First-principles data

compound & space group & system & theory & remark & result \\
\hline
Th2MnN3 & C2/m & - & optB86b-vdW & - & net spin moment 0.00 μ_B/atom \\
RuPdGe2 & Pmn21 & -1.5% biaxial strain parallel to (100) & DFT (PBE) & - & strain energy 6.245 meV atom⁻¹; avg. in-plane stress (+ = tension) -4.232 GPa \\
CoAgCu & P3m1 & - & DFT (PBEsol) & not the ground state & unit cell dimension a 2.639 Å; c lattice constant 6.454 Å; density 9.824 g/cc; average distance from each atom to its closest neighbor 2.531 Å \\
In5PAs4 & R3m & - & PET-MAD-S 1.6 (machine-learned potential) & - & volume 27.9 Å³ per atom \\
La3GdPt4Bi4 & P-43m & +1.5% [001] uniaxial strain, lateral dimensions fixed & MACE-MPA-0 (machine-learned potential) & - & strain energy 2.373 meV atom⁻¹; uniaxial normal stress (compression negative) 1.780 GPa \\
carbon & R-3m & uniaxial [11-20] strain of -1% & rVV10 & - & strain energy 2.873 meV atom⁻¹; uniaxial normal stress (compression negative) -10.21 GPa \\
CoCu5 & P-3m1 & - & DFT (PBEsol) & - & net spin moment 0.26 μ_B/atom \\
In2Ga2AlN5 & C2221 & +1% uniaxial strain along [010] & AM05 & - & hole effective mass (harmonic mean over directions) 0.270 mₑ \\